Q: What does LAK on r2SCAN geometries give for an In atom (neighbours O at 2.08, 2.09, 2.10, 2.11 and 2.23 Å; nearest metal Zn at 3.12 Å; 4.37 Å from the defect) at an O vacancy holding one H (charge 0; as H on metal; the missing O was bonded to 3 In and 1 Ga; nearest metals Ga at 1.9 Å, In at 2.6 Å, In at 2.6 Å, In at 3.2 Å and Ga at 3.2 Å) in amorphous InGaZnO4 with a low mass density of 5.53 g cm⁻³ (remark: not checked against measurements; a learned potential made the glass; the isotropic part lacks core polarization; this form is never the stable one in HSE06)?
A: The isotropic ¹¹⁵In hyperfine coupling is 21.9 MHz, the principal ¹¹⁵In hyperfine value (smallest in size) is 20.2 MHz, the principal ¹¹⁵In hyperfine value (middle in size) is 20.4 MHz and the principal ¹¹⁵In hyperfine value (largest in size) is 25.1 MHz.